formula & system & functional & remark & result \\
\hline
H-transfer step from adsorbed CH2CHC to the Ru(10-15) surface, CH2CHC* → CHCHC* + H* & - & rev-vdW-DF2 & not checked against measurements & ΔE_rxn (species adsorbed separately) -0.27 eV \\
Mo(110) with a terrace F density of 0.9 per nm² & etch step *MoF5 + *F → MoF6(g) (the Mo is an adatom, and takes F from the terrace), 1.12 nm² cell & r2SCAN+rVV10 & not checked against measurements; the initial surface has a lower form & ΔE_r for forming the separated products 5.22 eV; ΔE_r to the lowest-energy adsorbed product found 1.83 eV \\